{"compound": "cubic Mo (molybdenum)", "space_group": "#229", "system": "substitutional Al-Ti pair (both on Mo sites), 108-site supercell, 5.23 Å apart on lattice sites 5.23 Å apart, no shared host neighbours", "method": "RPBE on rescaled r²SCAN geometries", "remark": "the same calculation in r2SCAN missed its lab check on indium's pairs in Cu and Ag", "E_b (positive if bound) [eV]": -0.011}
{"compound": "one O atom on isolated single-sheet h-BN with a divacancy defect", "method": "HSE06-D3(BJ) on r²SCAN+rVV10 geometries", "remark": "barely checked against measurements", "E_b (most stable site, vs. free atom, positive when bound) [eV]": 9.42, "E_ads(½ O2) at the deepest site [eV]": -6.74, "relative stability vs an adatom on the pristine sheet at the deepest site (negative = more stable) [eV]": -8.02}
{"compound": "Sr adatom on porous free-standing graphene lacking one six-atom ring, the 6 dangling-bond edge atoms each capped by one F", "method": "RPBE on r²SCAN+rVV10 geometries", "remark": "the same calculation in r2SCAN+rVV10 missed its lab check; a lower state that displaces an atom of the sheet isn't counted", "adsorption energy at the most stable site, relative to the isolated atom (positive = bound) [eV]": 0.54, "ΔE_min (ref. adatom on pristine sheet) [eV]": -0.18}
{"compound": "one Al atom on free-standing pristine monolayer 1H-WSe2, at 6% biaxial tension", "method": "RPBE on r²SCAN+rVV10 geometries", "remark": "the same calculation in r2SCAN+rVV10 missed its lab check; at its deepest site the atom has taken the place of one W, which it pushed off", "adsorption energy at the most stable site, relative to the isolated atom (positive = bound) [eV]": 1.63}
{"compound": "cubic Cu (copper)", "space_group": "#225", "system": "Ni_Cu-B_i pair, 108-site supercell, pair separation 3.13 Å, 3 common host neighbors, B coordinated by 6 Cu", "method": "PBEsol on rescaled r²SCAN geometries", "remark": "not checked against measurements; the lone B has another site of nearly the same energy; may not be converged with the k-mesh", "E_b (positive if bound) [eV]": -0.017}
{"compound": "single Zr atom on free-standing monolayer 1H-MoTe2 with one Te of the top layer substituted by O", "method": "HSE06+rVV10 on r²SCAN+rVV10 geometries", "remark": "the same calculation in r2SCAN+rVV10 missed its lab check; at its deepest site the atom has taken the place of one Mo, which it pushed off", "adsorption energy at the most stable site, relative to the isolated atom (positive = bound) [eV]": 7.33, "ΔE_min (ref. adatom on pristine sheet) [eV]": -4.75}
{"compound": "cubic RuAl (ruthenium aluminide)", "space_group": "#221", "system": "pair of hydrogen and oxygen interstitials, CsCl prototype, 108-site cell, d = 3.95 Å, non-overlapping host neighbour shells, H neighbours: 2 Ru + 2 Al, O neighbours: 2 Al", "method": "RPBE on rescaled r²SCAN geometries", "remark": "not checked against measurements", "E_b (positive if bound) [eV]": -0.029}
{"compound": "Ir", "space_group": "Fm-3m", "system": "Ru-O pair (Ru on Ir's site and O off-centre on a vacant Ir site), 108-site supercell, 4.56 Å apart, on lattice sites 3.85 Å apart, sharing no host neighbours, O beside 3 Ir", "method": "RPBE on rescaled r²SCAN geometries", "remark": "the same calculation in r2SCAN missed its lab check on indium's pairs in Cu and Ag; may include binding to the vacancy beside O", "E_b (positive if bound) [eV]": -0.027}
{"compound": "one Ca atom on free-standing monolayer 1H-MoS2 with Re in place of one Mo", "method": "HSE06+rVV10 on r²SCAN+rVV10 geometries", "remark": "the same calculation in r2SCAN+rVV10 missed its lab check", "adsorption energy at the most stable site, relative to the isolated atom (positive = bound) [eV]": 1.96, "energy at the top of the pass-through barrier, relative to the atom far from the sheet [eV]": 3.47, "ΔE_min (ref. adatom on pristine sheet) [eV]": -0.42, "relative energy of the pass-through transition state (zero: adatom on pristine sheet) [eV]": 5.02}
{"compound": "isolated Ag atom on suspended defect-free single-layer 2H-WSe2, strained 4% biaxially in tension", "method": "HSE06+rVV10 on r²SCAN+rVV10 geometries", "remark": "the same calculation in r2SCAN+rVV10 missed its lab check", "adsorption energy at the most stable site, relative to the isolated atom (positive = bound) [eV]": 0.64, "energy at the top of the pass-through barrier, relative to the atom far from the sheet [eV]": 1.66}
{"compound": "Na adatom on freestanding 1H-MoS2 (monolayer, ε = 4% biaxial tension) with one S vacancy on each side, nearest to each other", "method": "rev-vdW-DF2 on r²SCAN+rVV10 geometries", "remark": "the same calculation in r2SCAN+rVV10 missed its lab check", "adsorption energy at the most stable site, relative to the isolated atom (positive = bound) [eV]": 2.36, "ΔE_min (ref. adatom on pristine sheet) [eV]": -0.57}
{"compound": "single Ca atom on free-standing monolayer 1H-MoSe2 with one Se of the top layer substituted by O", "method": "rev-vdW-DF2 on r²SCAN+rVV10 geometries", "remark": "the same calculation in r2SCAN+rVV10 missed its lab check", "adsorption energy at the most stable site, relative to the isolated atom (positive = bound) [eV]": 2.15, "energy at the top of the pass-through barrier, relative to the atom far from the sheet [eV]": 2.16, "ΔE_min (ref. adatom on pristine sheet) [eV]": -1.13, "relative energy of the pass-through transition state (zero: adatom on pristine sheet) [eV]": 3.18}
{"compound": "single Br atom on free-standing 1L h-BN with a four-atom vacancy of one B plus its three first neighbours", "method": "rev-vdW-DF2 on r²SCAN+rVV10 geometries", "remark": "barely checked against measurements", "E_b (most stable site, vs. free atom, positive when bound) [eV]": 1.57, "E_ads(½ Br2) at the deepest site [eV]": -0.34, "relative stability vs an adatom on the pristine sheet at the deepest site (negative = more stable) [eV]": -0.99}
{"compound": "one Nb atom on free-standing monolayer 1H-WS2 with a vacancy of one W and all its six S neighbours", "method": "r²SCAN+rVV10", "remark": "this method missed its lab check; includes a lasting relaxation of the sheet; the empty opening is metastable", "adsorption energy at the most stable site, relative to the isolated atom (positive = bound) [eV]": 8.61, "energy at the top of the pass-through barrier, relative to the atom far from the sheet [eV]": -8.29, "energy at the most stable site relative to bulk Nb [eV]": -1.85, "E_TS for penetration vs. bulk Nb [eV]": -1.53, "ΔE_min (ref. adatom on pristine sheet) [eV]": -6.55, "relative energy of the pass-through transition state (zero: adatom on pristine sheet) [eV]": -6.23}
{"compound": "one Zn atom on a free-standing octahedral (1T) PtS2 monolayer missing one S atom from its upper face", "method": "RPBE on r²SCAN+rVV10 geometries", "remark": "the same calculation in r2SCAN+rVV10 missed its lab check", "adsorption energy at the most stable site, relative to the isolated atom (positive = bound) [eV]": 0.28, "energy at the top of the pass-through barrier, relative to the atom far from the sheet [eV]": 1.53}
{"compound": "single Nb atom on free-standing monolayer 1H-WSe2 with one Se of the top layer substituted by O", "method": "r²SCAN+rVV10", "remark": "this method missed its lab check; at its deepest site the atom has taken the place of one W, which it pushed off; a lower state that displaces an atom of the sheet isn't counted", "adsorption energy at the most stable site, relative to the isolated atom (positive = bound) [eV]": 2.99, "energy at the most stable site relative to bulk Nb [eV]": 3.77, "ΔE_min (ref. adatom on pristine sheet) [eV]": -1.29}
{"compound": "cubic Al (aluminum)", "space_group": "#225", "system": "W_Al-O_i pair, 108-site supercell, pair distance 5.23 Å, no shared host neighbors, O coordinated to 4 Al", "method": "RPBE on rescaled r²SCAN geometries", "remark": "not checked against measurements; may not be converged with the k-mesh", "E_b (positive if bound) [eV]": 0.041}
{"compound": "Pb/1H-WSe2 free-standing monolayer with two adjacent top-face Se monovacancies (one Pb atom)", "method": "rev-vdW-DF2 on r²SCAN+rVV10 geometries", "remark": "the same calculation in r2SCAN+rVV10 missed its lab check", "adsorption energy at the most stable site, relative to the isolated atom (positive = bound) [eV]": 3.05, "energy at the top of the pass-through barrier, relative to the atom far from the sheet [eV]": 2.68, "ΔE_min (ref. adatom on pristine sheet) [eV]": -2.11, "relative energy of the pass-through transition state (zero: adatom on pristine sheet) [eV]": 3.62}
{"compound": "lone zinc atom on a free-standing one-layer GaS membrane with one missing S atom in the top face", "method": "RPBE on r²SCAN+rVV10 geometries", "remark": "the same calculation in r2SCAN+rVV10 missed its lab check; may not be converged; a lower state that displaces an atom of the sheet isn't counted", "adsorption energy at the most stable site, relative to the isolated atom (positive = bound) [eV]": -0.90, "ΔE_min (ref. adatom on pristine sheet) [eV]": 0.81}
{"compound": "one H atom on free-standing monolayer 1H-MoS2 lacking two S atoms, one from each face and as near each other as possible", "method": "HSE06-D3(BJ) on r²SCAN+rVV10 geometries", "remark": "barely checked against measurements", "E_b (most stable site, vs. free atom, positive when bound) [eV]": 2.94, "E_ads(½ H2) at the deepest site [eV]": -0.68, "relative stability vs an adatom on the pristine sheet at the deepest site (negative = more stable) [eV]": -2.17}
{"compound": "hexagonal Ru (ruthenium)", "space_group": "#194", "system": "Mg_Ru-O_i pair, periodic simulation cell of 96 sites", "method": "PBEsol on rescaled r²SCAN geometries", "remark": "not checked against measurements", "binding energy E_b in the most energetically favorable arrangement identified (positive values indicate attraction) [eV]": 1.079}
{"compound": "one Zr atom on a free-standing octahedral (1T) ZrS2 monolayer missing one S atom from its upper face", "method": "rev-vdW-DF2 on r²SCAN+rVV10 geometries", "remark": "the same calculation in r2SCAN+rVV10 missed its lab check", "adsorption energy at the most stable site, relative to the isolated atom (positive = bound) [eV]": 6.44, "energy at the top of the pass-through barrier, relative to the atom far from the sheet [eV]": -4.33, "ΔE_min (ref. adatom on pristine sheet) [eV]": -0.48, "relative energy of the pass-through transition state (zero: adatom on pristine sheet) [eV]": 1.63}
{"compound": "one In atom on free-standing pristine graphene, at 2% biaxial tension", "method": "RPBE on r²SCAN+rVV10 geometries", "remark": "the same calculation in r2SCAN+rVV10 missed its lab check; may not be converged", "adsorption energy at the most stable site, relative to the isolated atom (positive = bound) [eV]": 0.55, "energy at the top of the pass-through barrier, relative to the atom far from the sheet [eV]": 10.73}
{"compound": "one B atom on free-standing pristine monolayer 1H-MoS2", "method": "HSE06-D3(BJ) on r²SCAN+rVV10 geometries", "remark": "barely checked against measurements", "E_b (most stable site, vs. free atom, positive when bound) [eV]": 2.95}